DFT results

compound & symmetry & functional & Eb (hydrogenic donor) [meV] & aB* of a hydrogen-like donor [Å] & static dielectric constant for point-charge screening \\
\hline
indium digermanate & No. 227 & DFT-r2SCAN & 9.6 & 37.7 & 19.8 \\